First-principles data

When randomly placed Ru atoms on Hf sites in HfN in Fm-3m (2.9 per 100 lattice sites, or 6% of the Hf sites) is calculated with GGA-PBEsol (remark: many defects may have changed form on relaxing), the minimum Ru–Ru nearest-neighbor distance is 2.61 Å, the smallest separation between any ruthenium atom and its nearest hafnium neighbour is 2.57 Å, the smallest separation between any ruthenium atom and its nearest nitrogen neighbour is 1.97 Å, the minimum Hf–Hf nearest-neighbor distance is 3.03 Å, the smallest separation between any hafnium atom and its nearest nitrogen neighbour is 2.06 Å and the minimum N–N nearest-neighbor distance is 2.87 Å.